With r2SCAN, we obtain for a substitutional hafnium impurity at the zirconium site in Ca3ZrPd4 [P4/mmm] (1/4 substitution) a density of states within about 0.4 eV of the Fermi level of 0.463 states/eV per atom.
Calculations on a (001) slab of Cu2ZrS3 [C2/m] (6.4 Å thick film) with BEEF-vdW (remark: doubtful: it includes the strain energy of another functional's geometry) yield a surface energy of 0.43 J/m².
With rVV10, we obtain for Mo2S3Te [C2/m] a computed band gap of 0.46 eV.
With r2SCAN, we obtain for neutral interstitial platinum in TiPt4Se10 [P-3m1] (simulation box of 45 atoms) a density of states within about 0.4 eV of the Fermi level of 0.217 states/eV per atom.